Simulation summary

HSE06 predicts that In on Hf's site next to Sr on Hf's site in monoclinic HfO2 (space group P21/c) has a binding energy (positive if they attract) (In_Hf(-1) + Sr_Hf(-2) → In_Hf–Sr_Hf(-3)) of -0.31 eV.